Calculated properties

According to SG4, a neutral native strontium interstitial (Sr_i) in Sr-Mg-Sn compound SrMg2Sn2 [P4/nmm, #129] (30-atom supercell) has a density of states within about 0.4 eV of the Fermi energy of 0.230 states/eV per atom.

According to HSE06 hybrid DFT, Ti substituting for Al in B2 IrAl [Pm-3m] (1 in 16) (remark: doubtful: the average over energy may be far from the value at the Fermi level itself, and can even change the other way) has a density of states within about 0.4 eV of the Fermi energy of 0.273 states/eV per atom.

According to r²SCAN+SOC, a gold substitutional on copper (AuCu) in Ir-Cu-Zn compound IrCuZn6 [Pmm2, #25] (1 in every 4 substituted) has a density of states within about 0.4 eV of the Fermi energy of 0.284 states/eV per atom.

At the DFT (PBEsol) level, a neutral Ru-on-Pt antisite in RuPt [P-6m2] (36-atom cell) shows a density of states within about 0.4 eV of the Fermi energy of 1.327 states/eV per atom.